monoclinic ordered Hf0.5Zr0.5Cl4 (P2) / PET-MAD-S 1.6+D3(BJ) (machine-learned potential) / K_0: 12 GPa
monoclinic Ge4Si3C (Cm) / SCAN / calculated band gap: 0.0 eV